First-principles data

Within r2SCAN, NiCuSe2 (P-1) is found to have a mean Li half-cell voltage on discharge to 0.05 V of 1.66 V, a capacity for lithium uptake on discharge to 0.05 V of 430 mAh/g and a ΔV/V (Li half-cell, discharged to 0.05 V) of 92 %. titanium(III) sulfide (C2/m) was studied in r2SCAN, where its mean Li half-cell voltage on discharge to 0.05 V equals 0.90 V, its capacity for lithium uptake on discharge to 0.05 V equals 838 mAh/g and its ΔV/V (Li half-cell, discharged to 0.05 V) equals 97 %. MnMoP (Pnma) was studied in r2SCAN, where its mean Li half-cell voltage on discharge to 0.05 V equals 0.55 V, its capacity for lithium uptake on discharge to 0.05 V equals 442 mAh/g and its ΔV/V (Li half-cell, discharged to 0.05 V) equals 134 %.